DFT results

We ran PBEsol on HSE06 geometries on a vanadium-on-Ti substitution in rutile (TiO$_2$) (charge -1, spin 1, about D2h symmetry, nucleus: Ti with 6 O at 1.93 to 2.00 Å, 3.57 Å from the atom with the most spin, mean of 4 alike) (remark: hardly checked against measurements for such a metal) and found that its isotropic ⁴⁷Ti hyperfine coupling a is -0.35 MHz and its axial ⁴⁷Ti hyperfine coupling b (A∥ = a + 2b) is -0.20 MHz.
When Cr on Ti's site in tetragonal SrTiO3 (I4/mcm) (charge -1, spin 3/2, about C1 symmetry, nucleus: Ti with 6 O at 1.91 to 2.02 Å, 3.88 Å from the atom with the most spin, mean of 3 alike) is calculated with HSE06 (remark: hardly checked against measurements for such a metal; some of the distortion may be the host's own; its structure isn't quite that of the measured centre), the isotropic ⁴⁷Ti hyperfine coupling a is 0.86 MHz and the axial ⁴⁷Ti hyperfine coupling b (A∥ = a + 2b) is -0.02 MHz.